Computed values

crystal, symmetry, case, functional, remark, result
tetragonal PtBaN, P42/mmc, "[100], [001] shear strain component = +4.5%", DFT-r2SCAN, -, density of states within about 0.2 eV of the Fermi energy 0.284 states/eV per atom; E_strained − E_unstrained 4.408 meV per atom; shear component of the stress tensor 1.492 GPa
hexagonal InMgB4, P6/mmm, -, HSE12, -, calculated band gap E_g 0.00 eV
triclinic C12H10Cl2ZnN2O4, P-1, "+3% [100] uniaxial strain, lateral dimensions fixed", r2SCAN+D3(BJ), doubtful: the cell isn't fully relaxed, conduction-band effective mass 2.72 m_0
monoclinic Sn2TiS2Te2Se2, C2/m, -, r2SCAN+D3(BJ), doubtful, density of states within about 0.2 eV of the Fermi energy 0.215 states/eV per atom
tetragonal InAlAgLiS4, I-4, -, DFT-r2SCAN, -, formation energy from the elements -1.05 eV atom⁻¹
orthorhombic GaY, Cmcm, -, DFT-r2SCAN, -, transverse elastic wave velocity in the polycrystal 2.985 km s⁻¹; Debye temperature (elastic) 341.4 K
Bi5SbS4Te5, P3m1, +2% biaxial strain in the (0001) plane, HSE06+D3, -, V/N 31.0 Å3/atom
orthorhombic MoTiTa2Si4, Pmm2, -1% strain applied along the [010] axis, DFT (LDA), -, V/N 14.8 Å3/atom